Calculated properties

| formula | space group | case | method | volume per atom [Å³ per atom] |
|---|---|---|---|---|
| NbMoS$_{4}$ | No. 160 | 1 + 1 superlattice | BEEF-vdW | 20.1 |
| Mg$_{4}$Ta$_{2}$Pd$_{3}$Pt$_{3}$ | No. 51 | 2 + 2 superlattice | r2SCAN meta-GGA | 15.7 |